First-principles data

According to HISS, BaPdGa (P-6m2, no. 187) has a DOS near E$_{F}$ (about ±0.2 eV) of 0.671 states/eV per atom and a mean Fermi velocity ⟨v$_{F}$⟩ of 4.927 10⁵ m/s. At the r2SCAN-L level, Ta$_{2}$NbMo$_{3}$ (P4/mmm, no. 123) shows a DOS near E$_{F}$ (about ±0.2 eV) of 0.675 states/eV per atom.